Simulation summary

| Compound | Case | Functional | Remark | ⁶⁷Zn NQCC (C_Q) [MHz] |
|---|---|---|---|---|
| InGaZnO4 (amorphous) | Zn atom (bonded to 4 O at 1.93 to 2.01 Å), defect-free, quenched sample 5 | LAK on r2SCAN geometries | such values missed their lab check; a learned potential made the glass | -8.4 |